First-principles data

Task: estimate the optB88-vdW//rev-vdW-DF2 result for cyclic C(CHCH)CH(O)CHCHCH adsorbed on the Rh(100) surface (remark: the same calculation in rev-vdW-DF2 missed its lab check).
Answer: formation energy relative to CH₄(g), H₂O(g) and H₂(g) 6.33 eV

Q: What does HSE06 on r²SCAN+rVV10 geometries give for antimony-doped wurtzite GaN (16.7% of cation sites) (stress-free, one quasi-random Ga40Sb8N48 cell) (remark: this method missed its lab check)?
A: The computed energy band gap (counting any defect levels) is 0.9 eV.